Computed values

non-crystalline HfO₂ carrying 6.7 fluorine atoms per nm² of surface, F atom (bonded to B) of intact adsorbed BF3, at a coverage of 0.84/nm² by r²SCAN ΔSCF on r²SCAN+rVV10 geometries (remark: its lab check passed, but had no case like this; one small patch, and a learned potential made the glass; the surface is metastable, as it has a lower form) → core-level F 1s binding energy (from the vacuum level of the adsorbate-free surface, calibrated to one measured line) 691.78 eV
clean (100) surface of MgO, F atom (bonded to 2 Mg of the surface) of reacted XeF2 (split into Xe (with no bond to the surface) and 2 × F (on Mg)), at a coverage of 0.71/nm² by PBEsol ΔSCF on r²SCAN+rVV10 geometries (remark: its lab check passed, but had no case like this; other products may be lower) → core-level F 1s binding energy (from the vacuum level of the adsorbate-free surface, calibrated to one measured line) 687.78 eV